Calculated properties

Calculations on crystalline InGaZnO<sub>4</sub> (R3m) at a substitutional Mn doping level of 1.4×10²¹/cm³ (In-site fraction 11.1%) (host crystal with unmixed Ga and Zn layers at its undoped r2SCAN lattice constants, regularly spaced neutral dopants, without spin-orbit effects) with DFT (r2SCAN) (remark: not checked against measurements; other states lie between the host-like edges) yield a calculated HOMO–LUMO gap of the doped supercell over the sampled k-points of 0.704 eV.